DFT results

We ran PBE on rhombohedral In2GaAl2P5(11-20) surface [R3m, rhombohedral] (t_film = 4.0 Å) and found that its mean distance to the nearest neighbour is 2.354 Å, its distance between the film's outermost nuclei is 2.698 Å and its shortest distance between two atoms is 2.303 Å.

We ran PBEsol on MgCd2ZnS4 [Amm2] and found that its formation energy is -0.82 eV/atom.